Calculated properties

[PBE0-D3(BJ)//ωB97X-D3(BJ)] gas-phase EI fragmentation Te(SiH3) + e⁻ → [SiH3]⁺ + Te + 2e⁻ (remark: not checked against measurements): 0 K thermochemical limit for the reaction = 10.91 eV
[PBE0-D3(BJ)//ωB97X-D3(BJ)] the gas-phase ion-pair formation e⁻ + Ru(CO)(PMe3) → Ru(PMe3)⁻ + CO⁺ + e⁻ (remark: not checked against measurements; a ground state's spin is unsure): 0 K thermochemical limit for the reaction = 15.92 eV
[CCSD(T)//ωB97X-D3(BJ)] reaction GeH2(CO)(g) + e⁻ → GeH2⁻(g) + CO(g) (remark: not checked against measurements): 0 K thermochemical limit for the reaction = -0.44 eV
[r²SCAN-D4//ωB97X-D3(BJ)] gas-phase dissociative electron attachment e⁻ + SiEtCl3 → SiEtCl2⁻ + Cl (remark: not checked against measurements): 0 K thermochemical limit for the reaction = 2.70 eV
[B2GP-PLYP-D3(BJ)//ωB97X-D3(BJ)] the gas-phase dissociative ionization e⁻ + Zr(NMe2)2(OH) → Zr(NMe2)(OH) + NMe2⁺ + 2 e⁻ (remark: not checked against measurements; a ground state's spin is unsure; the ion is taken intact, though it has a lower isomer): 0 K thermochemical limit for the reaction = 12.91 eV
[r²SCAN-D4//ωB97X-D3(BJ)] gas-phase ion-pair formation e⁻ + MoCl(NCMe) → Mo(NCMe)⁺ (rearranged) + Cl⁻ + e⁻, NCMe: acetonitrile (remark: not checked against measurements; a ground state's spin is unsure): 0 K thermochemical limit for the reaction = 6.75 eV
[B2GP-PLYP-D3(BJ)//ωB97X-D3(BJ)] gas-phase dissociative ionization e⁻ + AlH2(hmds) → AlH2 + hmds⁺ (rearranged) + 2 e⁻, hmds: bis(trimethylsilyl)amido (remark: not checked against measurements): 0 K thermochemical limit for the reaction = 10.39 eV
[PBE0-D3(BJ)//ωB97X-D3(BJ)] gas-phase dissociative electron attachment e⁻ + Hf(iPr)(OMe)3 → Hf(OMe)3⁻ + iPr (remark: not checked against measurements): 0 K thermochemical limit for the reaction = 2.53 eV
[PBE0-D3(BJ)//ωB97X-D3(BJ)] gas-phase ion-pair formation e⁻ + C7F8 → C7F7⁺ (SMILES F[C](F)c1c(F)c(F)c(F)c(F)c1F) + F⁻ + e⁻, parent molecule: octafluorotoluene (remark: not checked against measurements): 0 K thermochemical limit for the reaction = 9.12 eV
[ωB97M-V//ωB97X-D3(BJ)] the gas-phase dissociative electron attachment e⁻ + RhCp(C2H4)(CO) → Rh(C2H4)(CO)⁻ + Cp (remark: not checked against measurements): 0 K thermochemical limit for the reaction = 2.13 eV
[PBE0-D3(BJ)//ωB97X-D3(BJ)] gas-phase EI fragmentation pathway CrOBr3 + e⁻ → CrOBr2 + Br⁺ + 2e⁻ (remark: not checked against measurements): 0 K thermochemical limit for the reaction = 13.38 eV
[ωB97M-V//ωB97X-D3(BJ)] gas-phase ion-pair formation e⁻ + Me2NNH2 → NMe2⁺ + NH2⁻ + e⁻, parent molecule: 1,1-dimethylhydrazine (remark: not checked against measurements; a ground state's spin is unsure; the ion is taken intact, though it has a lower isomer): 0 K thermochemical limit for the reaction = 10.74 eV
[r²SCAN-D4//ωB97X-D3(BJ)] the gas-phase dissociative electron attachment e⁻ + SeOF3 → SeOF2 + F⁻ (remark: not checked against measurements): 0 K thermochemical limit for the reaction = -2.13 eV
[PBE0-D3(BJ)//ωB97X-D3(BJ)] gas-phase dissociative electron attachment e⁻ + MgCl(OtBu) → MgCl⁻ + OtBu (remark: not checked against measurements): 0 K thermochemical limit for the reaction = 2.35 eV
[B2GP-PLYP-D3(BJ)//ωB97X-D3(BJ)] the gas-phase dissociative electron attachment e⁻ + Sr(C5Me5)2 → Sr(C5Me5) + C5Me5⁻ (remark: not checked against measurements): 0 K thermochemical limit for the reaction = 2.24 eV
[CCSD(T)//ωB97X-D3(BJ)] gas-phase EI fragmentation pathway GeFCl3 + e⁻ → GeFCl2 + Cl⁺ + 2e⁻ (remark: not checked against measurements): 0 K thermochemical limit for the reaction = 16.83 eV
[B2GP-PLYP-D3(BJ)//ωB97X-D3(BJ)] gas-phase dissociative electron attachment e⁻ + Ga(MeCp)Me2 → Ga(MeCp)Me⁻ (rearranged) + CH3 (remark: not checked against measurements): 0 K thermochemical limit for the reaction = 1.50 eV
[PBE0-D3(BJ)//ωB97X-D3(BJ)] gas-phase ion-pair formation e⁻ + 1,3-C4H6 → CH2CHCHCH⁺ (rearranged) + H⁻ + e⁻, parent molecule: 1,3-butadiene (remark: not checked against measurements): 0 K thermochemical limit for the reaction = 11.04 eV
[r²SCAN-D4//ωB97X-D3(BJ)] the gas-phase ion-pair formation e⁻ + GeCl3(OMe) → GeCl2(OMe)⁺ + Cl⁻ + e⁻ (remark: not checked against measurements): 0 K thermochemical limit for the reaction = 8.33 eV
[CCSD(T)//ωB97X-D3(BJ)] electron-impact ion-pair formation from gas-phase GeCl2(CO) giving GeCl(CO)⁺ and Cl⁻ (remark: not checked against measurements): 0 K thermochemical limit for the reaction = 7.50 eV
[B2GP-PLYP-D3(BJ)//ωB97X-D3(BJ)] the gas-phase dissociative electron attachment e⁻ + AcOtBu → OtBu + CH3CO⁻, parent molecule: tert-butyl acetate (remark: not checked against measurements): 0 K thermochemical limit for the reaction = 3.87 eV
[r²SCAN-D4//ωB97X-D3(BJ)] gas-phase dissociative ionization e⁻ + InEtCl2 → InEtCl⁺ + Cl + 2 e⁻ (remark: not checked against measurements): 0 K thermochemical limit for the reaction = 10.74 eV
[r²SCAN-D4//ωB97X-D3(BJ)] the gas-phase dissociative ionization e⁻ + ZrF3(OH) → ZrF2(OH) + F⁺ + 2 e⁻ (remark: not checked against measurements): 0 K thermochemical limit for the reaction = 24.22 eV
[r²SCAN-D4//ωB97X-D3(BJ)] reaction MoCl4(OH)(g) + e⁻ → MoCl4⁻(g) + OH(g) (remark: not checked against measurements): 0 K thermochemical limit for the reaction = 0.15 eV